Simulation summary

When near-interface regular In–O bond, a-Al₂O₃ on a-InGaZnO₄ (2.0 Å into the amorphous InGaZnO4 from interface 1, total charge 0, reaction: among the atoms of In-O + HF, a step that breaks In-O, In-O, In-O, In-O, Zn-O, O-Al and O-H and forms In-O, In-O, In-F, In-O, O-Al, O-Al and O-H) is calculated with r2SCAN meta-GGA (remark: one path at one site in one model; not checked against measurements), the energy of the initial state relative to the neutral site alone and HF in the gas is -0.97 eV and the energy of the final state relative to the neutral site alone and HF in the gas is -1.51 eV.